Calculated properties

barium titanium tin oxide Ba₂TiSnO₆ (Fm3̄m, cubic), (210)-oriented surface by DFT (r2SCAN) => surface formation energy 1.2 J/m^2
Na₃BO₄ (P2₁/c, monoclinic), (001)-oriented surface by DFT (r2SCAN) (remark: perhaps lowered by a distortion) => surface formation energy 0.5 J/m^2